Simulation summary

Compound  Space group  Case  Theory  Result
BaPtIn3  P4/nmm  neutral Pt vacancy, 30-atom cell, from the pure elements  PBEsol  formation enthalpy 1.62 eV
Hf3Zr3AuSb2  P-62m  (10-10)-oriented surface, 6.7 Å thin film  r²SCAN  surface energy 1.77 J m-2
LiNbO3-type ZnSnO3  R3c  Mn substituting for Sn, 1 in 8  PBEsol  total spin moment per cell 3 μ_B; maximum spin magnetic moment on a single atom 2.555 μ_B
SnSiO4  F-43m  -  PBEsol  average electron effective mass 0.48 mₑ